Computed values

PtAu2MoO6 (No. 15)
functional: r2SCAN
formation energy: -0.94 eV/atom